tetragonal W$_2$MnB$_2$(310) surface (P4/mbm, #127); r²SCAN; workfunction 4.49 eV
tetragonal silver aluminum oxide (AgAlO$_2$) (P4$_2$/mcm, #132); r²SCAN; E$_f$ -1.89 eV per atom
monoclinic CaLaW2O7 (C2/c, No. 15); r2SCAN+U; shear modulus 87 GPa; tensile modulus 224 GPa
LaAgRuO4 (P1); r2SCAN+U; magnetic moment 0.03 μB per atom
tetragonal Fe$_2$MnAl(112) surface (I4/mmm, #139); r²SCAN; workfunction 4.65 eV
trigonal AlMo$_4$N$_8$ (P$\bar{3}$, #147), non-spin-polarized; r²SCAN; E$_f$ -0.48 eV per atom
orthorhombic lithium aluminum disulfide (LiAlS$_2$) (Pna2$_1$, #33); r²SCAN; magnetic moment 0.00 μB per atom
rhombohedral TaWFe$_6$(01$\bar{1}$2) surface (R$\bar{3}$m, #166); r²SCAN; specific surface energy 2.68 J m⁻²
orthorhombic La$_2$Sc$_3$Ni$_5$ (Pmm2, #25); r²SCAN; E$_f$ -0.35 eV per atom
hexagonal chromium monocarbide (CrC) (P6$_3$/mmc, #194); r2SCAN+rVV10; cell volume per atom 8.6 Å^3/atom
trigonal MgGeBi$_2$ (P$\bar{3}$m1, #164); r2SCAN+rVV10; E$_f$ -0.07 eV per atom
triclinic BiMoO$_3$ (P$\bar{1}$, #2); r2SCAN+rVV10 (remark: the magnetic order is undecided); highest magnetic moment on any atom 0.22 μ_B; saturation magnetisation μ_0M_s 0.00 T; abs(P(E$_F$)) 0.00 %; energy advantage of parallel spin alignment over the best alternative arrangement 0.0 meV per magnetic atom
orthorhombic Fe$_5$Pt$_3$ (Cmmm, #65); PBEsol; shear modulus 80 GPa; tensile modulus 212 GPa
monoclinic Au$_3$IrOF$_4$ (C2, #5); r²SCAN; ρ 10.62 g/cm^3; energy above the convex hull of competing phases 49 meV atom⁻¹; cohesive energy 3.56 eV per atom; DOS at E$_F$ 0.11 per eV per atom
monoclinic K$_2$Ti$_5$Te$_8$ (P2/m, #10); r²SCAN; shear modulus 26 GPa; tensile modulus 63 GPa
tetragonal Ta$_4$N$_5$ (I4/m, #87); r²SCAN; magnetic moment 0.00 μB per atom